DFT results

r²SCAN+rVV10 gives the band of the antisymmetric Al-Cl stretch of Cl bonded to Al (mixed with the Al-O stretch of OH bonded to Al and Si; one mode per cell) at the reacting site after the step O-SiMe3* + AlCl3 → O-AlCl2* + SiMe3Cl (earlier: SiMe3(NMe2) binds at O-H and loses NMe2 as HNMe2) on α-cristobalite SiO2(101) with 4.9 single silanols per nm² (1.6 nm² cell) (remark: such values missed their lab check in r2SCAN+rVV10; the product may have lower forms; less sure, as it couples to atoms that were held) a harmonic wavenumber of 547 cm-1 and a harmonic wavenumber with D in place of H of 556 cm-1.